We ran DFT-r2SCAN on MgPd5P2 (#71) and found that its interband ε2 (3 eV) is 8.3 and its interband ε2 (5 eV) is 5.7.